Calculated properties

InGaNBi in Pmn2$_1$, lattice parameters set to InGaNSb values
functional: DFT (r2SCAN)
lowest ω$_{opt}$(Γ) (< 0 if imaginary): 33.19 1/cm

MgPt2Ni in Cmmm, +2.25% shear strain between [010] and [100]
functional: DFT-PBEsol
lowest ω$_{opt}$(Γ) (< 0 if imaginary): 67.14 1/cm

MgAu$_2$ZnGa intermetallic in P3m1
functional: DFT-PBEsol
lowest ω$_{opt}$(Γ) (< 0 if imaginary): 61.00 1/cm

VIr2Rh in P4/mmm, +2% biaxial strain in the (110) plane
functional: PET-OMAD-S (machine-learned potential)
lowest ω$_{opt}$(Γ) (< 0 if imaginary): 90.70 1/cm

Fe2P-type Pd$_2$Si
functional: hybrid DFT (HSE06)
lowest ω$_{opt}$(Γ) (< 0 if imaginary): 43.76 1/cm

Sr$_2$LaYAg$_2$Se$_6$ in Cm, lattice parameters set to Sr$_2$YLuAg$_2$Se$_6$ values
functional: DFT (r2SCAN)
lowest ω$_{opt}$(Γ) (< 0 if imaginary): 20.32 1/cm

InGaOSe$_2$ in Cc
functional: DFT (r2SCAN)
remark: doubtful: it relaxed to a cell whose proportions differ from the given one's by over 8%
lowest ω$_{opt}$(Γ) (< 0 if imaginary): 30.06 1/cm
average high-frequency dielectric constant: 5.396
static refractive index n(0) averaged over directions: 2.323

LaYMo2N6 in Amm2, -2.25% biaxial strain in the (010) plane
functional: DFT-PBEsol
lowest ω$_{opt}$(Γ) (< 0 if imaginary): 88.09 1/cm

PtPd$_2$ intermetallic in P$\bar{3}$m1
functional: hybrid DFT (HSE06)
lowest ω$_{opt}$(Γ) (< 0 if imaginary): 67.56 1/cm

Cs2Sn2Cl5I in Amm2, +1% biaxial strain in the (001) plane
functional: MACE-MPA-0 (machine-learned potential)
lowest ω$_{opt}$(Γ) (< 0 if imaginary): -96.42 1/cm

full-Heusler ScCo$_2$Sn, at 20 GPa
functional: DFT (r2SCAN)
lowest ω$_{opt}$(Γ) (< 0 if imaginary): 232.8 1/cm

zirconium titanium platinum silicide ZrTi$_2$Pt$_3$Si$_3$ in P3m1, +2% biaxial strain parallel to (0001), zero out-of-plane strain
functional: DFT (r2SCAN)
lowest ω$_{opt}$(Γ) (< 0 if imaginary): 72.24 1/cm
average high-frequency dielectric constant: 16.39
static refractive index n(0) averaged over directions: 4.048

barium lead iodide BaPbI in R$\bar{3}$m, uniaxial strain ε = +3% along [11$\bar{2}$0]
functional: MACE-MPA-0+D3(BJ) (machine-learned potential)
lowest ω$_{opt}$(Γ) (< 0 if imaginary): 35.67 1/cm

Ti$_2$IrAl$_5$ intermetallic in C222
functional: PET-OMat-S (machine-learned potential)
lowest ω$_{opt}$(Γ) (< 0 if imaginary): 104.4 1/cm

SrPtCuZn intermetallic in R3m
functional: PET-OMAD-S (machine-learned potential)
lowest ω$_{opt}$(Γ) (< 0 if imaginary): 67.95 1/cm

Mg$_2$Cd$_2$STe$_3$ in Cm, (001) plane strained biaxially by -2.4%
functional: DFT-PBEsol
lowest ω$_{opt}$(Γ) (< 0 if imaginary): 28.06 1/cm

Al6Si5 in R-3c, -1.6% biaxial strain in the (0001) plane
functional: DFT (r2SCAN)
lowest ω$_{opt}$(Γ) (< 0 if imaginary): 68.75 1/cm

lutetium rhodium platinum boride LuRh$_2$PtB in P4/mmm
functional: DFT-PBEsol
lowest ω$_{opt}$(Γ) (< 0 if imaginary): 87.16 1/cm

ScMnAsO in P4/nmm, +0.5% biaxial strain in the (001) plane
functional: DFT (r2SCAN)
lowest ω$_{opt}$(Γ) (< 0 if imaginary): 39.25 1/cm

Mg3Zn2Se5 in I-4m2, +2% uniaxial strain along [110]
functional: DFT (r2SCAN)
lowest ω$_{opt}$(Γ) (< 0 if imaginary): 50.77 1/cm
average high-frequency dielectric constant: 5.003
static refractive index n(0) averaged over directions: 2.237

CuPS$_3$ in P4$_2$/mnm, uniaxial strain ε = +1.2% along [001]
functional: DFT-PBEsol
lowest ω$_{opt}$(Γ) (< 0 if imaginary): 39.19 1/cm

CdCN$_2$ in R$\bar{3}$m
functional: DFT (LDA)
lowest ω$_{opt}$(Γ) (< 0 if imaginary): 202.2 1/cm
average high-frequency dielectric constant: 4.709
static refractive index n(0) averaged over directions: 2.170
optical anisotropy Δn (n$_e$ − n$_o$): 0.755

Pt$_7$Cu intermetallic in Fm$\bar{3}$m
functional: DFT (r2SCAN)
lowest ω$_{opt}$(Γ) (< 0 if imaginary): 85.97 1/cm

zirconium telluride Zr$_2$Te in P$\bar{3}$m1
functional: HSE12s
lowest ω$_{opt}$(Γ) (< 0 if imaginary): 138.7 1/cm

Ca2ScRuO6 in Fm-3m, cubic
functional: DFT (r2SCAN)
remark: not the ground state
lowest ω$_{opt}$(Γ) (< 0 if imaginary): -223.8 1/cm

scandium indium aluminum nitride Sc$_3$In$_2$Al$_2$N$_7$ in R$\bar{3}$m, (0001) plane strained biaxially by +1%
functional: DFT (r2SCAN)
lowest ω$_{opt}$(Γ) (< 0 if imaginary): 74.74 1/cm

LiScAuAl intermetallic in F$\bar{4}$3m
functional: DFT-PBEsol
lowest ω$_{opt}$(Γ) (< 0 if imaginary): 176.5 1/cm
average high-frequency dielectric constant: 19.61
static refractive index n(0) averaged over directions: 4.428
optical anisotropy Δn (n$_e$ − n$_o$): 0.000

Sr2Se3 in I41md
functional: hybrid DFT (HSE06)
lowest ω$_{opt}$(Γ) (< 0 if imaginary): 10.63 1/cm

TlBiSTe in R3m
functional: DFT (r2SCAN)
lowest ω$_{opt}$(Γ) (< 0 if imaginary): 39.79 1/cm

ScGa2AlN4 in Pmm2
functional: r2SCAN+D3(BJ)
lowest ω$_{opt}$(Γ) (< 0 if imaginary): 143.3 1/cm
average high-frequency dielectric constant: 5.494
static refractive index n(0) averaged over directions: 2.344

Ti$_2$NiAl$_3$ intermetallic in R$\bar{3}$m, lattice parameters set to Ti$_2$PdAl$_3$ values
functional: DFT-PBEsol
lowest ω$_{opt}$(Γ) (< 0 if imaginary): 104.5 1/cm

Zn$_2$SSe in I$\bar{4}$2d
functional: MACE-MPA-0 (machine-learned potential)
lowest ω$_{opt}$(Γ) (< 0 if imaginary): 74.83 1/cm